DFT results

WC-type niobium(III) nitride (space group P-6m2) (partner: Zn(0001)) was studied in r2SCAN+rVV10, where its DFT (r2SCAN+rVV10) work of adhesion to the zinc (0001) surface equals 2.48 J/m^2 and its r2SCAN+rVV10 wetting ratio with Zn(0001) equals 2.08.
hafnium zirconium silicide (HfZrSi) (space group Fmmm) (partner: Zn(0001)) was studied in r2SCAN+rVV10, where its DFT (r2SCAN+rVV10) work of adhesion to the zinc (0001) surface equals 3.33 J/m^2 and its r2SCAN+rVV10 wetting ratio with Zn(0001) equals 2.80.